InN(000-1) with H background coverage around the reaction site, reaction CH3* → CH3(g) (desorption of a radical) at a surface N atom, H on 3 of every 4 surface atoms, including a neighbouring N, 1.30 nm² slab cell by HSE06-D3(BJ)//r²SCAN+rVV10 (remark: not checked against measurements) -> desorption energy 3.80 eV
otherwise bare AlAs(110), reaction Al(CH3)2* → AlCH3* + CH3(g) (desorption of a radical) at a surface As atom, slab model with a 1.36 nm² lateral cell by HSE06-D3(BJ)//r²SCAN+rVV10 (remark: not checked against measurements) -> desorption energy 3.09 eV